Computed values

Compound, System, Method, Remark, ²⁷Al Fermi contact coupling A_iso [MHz], ²⁷Al anisotropic hyperfine constant b (A∥ = a + 2b) [MHz]
AlN (aluminum nitride), "substitutional iron on the aluminum site, charge +1, spin 2, about C3v symmetry, nucleus: Al with 4 N at 1.89 Å, 5.01 Å from the atom with the most spin", PBEsol on HSE06 geometries, the isotropic part lacks core polarization, -0.46, 0.13